Computed values

GaN, complex formed by Fe substituting for Ga and B substituting for Ga, spin-polarized, total moment 4 μB at charge state +1 and 5 μB at charge state 0; HSE (remark: may be a broken-symmetry spin state); ΔQ (+1/0): 3.91 amu^½ Å; maximum atomic displacement between charge states +1 and 0: 0.56 Å
cubic O3Sc2 [No. 206], Mg substituting for Sc, Sc site with 6 O ligands, mean bond length 2.12 Å, net spin moment 1 μB when the charge is 0 and 0 μB when it is -1, metastable geometry at charge -1; DD-r2SCAN (remark: the same atoms are lower as another defect); charge-state transition level (−1/0) referenced to the VBM: 1.35 eV; charge-state transition level (−1/0) under the CBM: 5.36 eV
splitting of surface-bound CH3OH into surface-bound CH3O and H on the iridium (111) surface already carrying 1.9 ethylcyclopentadienyl ligands per square nanometer, 1.61 nm² surface supercell; optB88-vdW//rev-vdW-DF2 (remark: the same calculation in rev-vdW-DF2 missed its lab check on clean surfaces' barriers; it binds differently on the clean surface; the clean surface's cell may differ in width); ΔEa,app (covered − clean), with gas-phase reference states: 0.02 eV
HfO4Si [No. 141], complex formed by antisite Si on the Hf sublattice and N substituting for O, charge +3, atom: O with 1 N at 1.46 Å, 1 Si at 1.74 Å and 1 Hf at 2.28 Å, 1.5 Å from the defect; r2SCAN ΔSCF (remark: such values missed their lab check); O 1s core-electron binding energy shift (ΔCEBE) relative to the pristine lattice: 3.28 eV; initial-state contribution to the O 1s core-level shift relative to the perfect crystal: 3.46 eV; ΔEB(O 1s) due to final-state effects (vs. the pristine host): -0.18 eV